First-principles data

r2SCAN gives a neutral O vacancy in KNd2NbO6 in C2/m (O-rich) a formation enthalpy of 6.0 eV.